LaTi3VN5 (Pmmn)
functional: r²SCAN
heat of formation: -1.67 eV atom⁻¹

rhombohedral Tl₃SrHgTa₃O₁₄ (R3̄m)
functional: DD-RSH-CAM with spin-orbit coupling
computed bandgap energy: 2.39 eV

orthorhombic Ba₂HoInTe₅ (Cmc2₁)
functional: HSE06
remark: 4f levels left out
computed bandgap energy: 1.41 eV

orthorhombic Ta₁₇SbN₃₀(0 3 1) surface (Amm2)
functional: r²SCAN
surface energy per unit area: 1.28 J/m2